Calculated properties

At the rev-vdW-DF2 level, tetragonal La10OSe14 (space group I4_1/acd) shows a computed smallest direct band-gap energy Eg,dir of 1.53 eV. As measured, LiBr (Fm-3m) has a band gap of 7.9 eV. At the HSE06+D3 level, rock-salt LiBr (space group Fm-3m) shows a computed smallest direct band-gap energy Eg,dir of 6.60 eV. According to DD-r²SCANH with spin-orbit coupling, cubic trisilver phosphate (space group P-43n) (on the r2SCAN structure) has a computed smallest direct band-gap energy Eg,dir of 2.86 eV. According to r²SCAN0, Mn2ZnAs2 (space group P-3m1) (on the r2SCAN structure) has a computed smallest direct band-gap energy Eg,dir of 2.05 eV.